LaPdAs2 (space group Cmcm) was studied in r2SCAN, where its average Bader charge of La equals 1.65 e, its average Bader charge of Pd equals -0.44 e and its average Bader charge of As equals -0.61 e. Cu2ZnF8 (space group P21/c) was studied in r2SCAN, where its average Bader charge of Cu equals 1.61 e, its average Bader charge of Zn equals 1.60 e and its average Bader charge of F equals -0.60 e. Sc(HCO2)3 (space group R-3c) was studied in r2SCAN+rVV10 shifted to the HSE06 gap, where its optical absorption edge at 1 μm⁻¹ (direct transitions only) equals 5.81 eV, its computed absorption threshold measured from the band-gap energy equals 0.26 eV, its optical absorption edge at 10 μm⁻¹ (direct transitions only) equals 6.08 eV, its direct-transition absorption coefficient α(589 nm) equals 0.00 per μm and its limiting efficiency of a 0.5-micrometre-thick solar cell based on the direct absorption spectrum equals 0.0 %. Within r2SCAN+rVV10, Re3Se4Cl (space group P-1) is found to have a number of electrons in occupied 5d states per Re atom of 5.6, a barycentre of the filled part of the Re 5d band referenced to the valence band edge Ev of -3.24 eV, a number of electrons in occupied 4p states per Se atom of 4.3, a barycentre of the filled part of the Se 4p band referenced to the valence band edge Ev of -3.27 eV, a number of electrons in occupied 3p states per Cl atom of 5.4 and a barycentre of the filled part of the Cl 3p band referenced to the valence band edge Ev of -2.60 eV.